Calculated properties

formula & system & theory & remark & Ru 3d5/2 binding energy (referenced to the Fermi level, calibrated to one measured line) [eV] & ruthenium 3d5/2 core-electron binding energy shift (ΔCEBE) from the same level in the substrate [eV] \\
\hline
clean (0001) surface of ruthenium & surface Ru atom (bonded to 9 Ru, and to Si of the adsorbate; 0.1 Å below the adsorbate-free surface's top heavy atom) beside reacted Si2Cl6 (split into ClSi (on Ru), 3 × Cl (on Ru) and Cl2Si (on Ru)), adsorbed at a surface density of 0.99 × 10¹⁴ per cm² & RPBE ΔSCF on r²SCAN+rVV10 geometries & its lab check passed, but had no case like this; other products may be lower & 279.61 & -0.39 \\